compound & system & theory & remark & result \\
\hline
Si(100)-(2×1):H with one H per dimer atom & reaction Si-H* + SiH2I2 → Si-I* + SiH3I, 1.18 nm² supercell, gas pressure 10 Pa & transition-state theory on ωB97M-V//r2SCAN+rVV10 & r2SCAN+rVV10 missed its lab check on sticking probabilities & log10 of the net rate per site in s⁻¹, ignoring competing reactions (150 °C) -13.3; log10 of the net rate per site in s⁻¹, ignoring competing reactions (250 °C) -10.7; log10 of the net rate per site in s⁻¹, ignoring competing reactions (350 °C) -9.0; log10 of the net rate per site in s⁻¹, ignoring competing reactions (450 °C) -7.7 \\
Ga replacing Hf near the interface of an amorphous HfO2 layer on amorphous InGaZn4O7 & 3.8 Å into the amorphous HfO2 from interface 1, at a site bonded to 7 O, Fermi level at the VBM of amorphous InGaZn4O7, against α-Ga and hcp Hf & r²SCAN & one site in one model; includes a wider rearrangement of the stack; its depth differs with its charge; not checked against measurements & formation energy (charge +1) 6.49 eV; formation energy (charge -1) 7.79 eV \\
polar orthorhombic Hf0.5Zr0.5O2 (space group 29) with cation-site Ga at 12.5% and compensating O vacancies on 3.12% of the O sublattice & fully relaxed, one Hf14Zr14Ga4O62 SQS, uniform shift-across (SA) switching path through Pbcm, O passing through the cation planes & HSE06 on r2SCAN+rVV10 geometries & includes an atom's hop to another site & computed band gap (at the transition state) 5.08 eV \\
gas-phase dissociative ionization e⁻ + AlMe(iBu) → Al(iBu)⁺ + CH3 + 2 e⁻ & - & PBE0-D3(BJ)//ωB97X-D3(BJ) & not checked against measurements & thermochemical threshold energy at 0 K 9.07 eV \\